DFT results

Compound	Space group	Theory	Result
Li2CuTaSe4	P-42m	r2SCAN+rVV10	size of the Cu NMR quadrupolar coupling CQ 7.79 MHz; highest-frequency Cu NQR line 3.90 MHz; Vzz(Ta) -9.21 ×10²¹ V/m²; asymmetry parameter η of the Ta EFG tensor 0.00; size of the Ta NMR quadrupolar coupling CQ 706 MHz; highest-frequency Ta NQR line 151 MHz
ZrTi2Ni3PdAs4	Pm	r²SCAN	plasma energy 0.86 eV; vF,rms 1.85 ×10⁵ m/s; ρ0λ product 134 ×10⁻¹⁶ Ω m²; plasma frequency along the direction where it is lowest 0.63 eV; maximum plasma frequency 1.10 eV; electrical resistivity times electron mean free path (ρ·λ) for transport along the best axis 87.4 ×10⁻¹⁶ Ω m²
MgPdAu2	P4/mmm	r²SCAN	mean atoms-in-molecules (AIM) basin volume for Mg 5.5 Å3; mean atoms-in-molecules (AIM) basin volume for Pd 18.2 Å3; mean atoms-in-molecules (AIM) basin volume for Au 20.9 Å3
CaAl2SiO4(OH)4	I41/a	r²SCAN	band gap pressure coefficient 68.9 meV/GPa; theoretical volume deformation potential of the band gap aV -7.01 eV; theoretical derivative of the smallest direct gap with respect to ln V -7.34 eV; B 102 GPa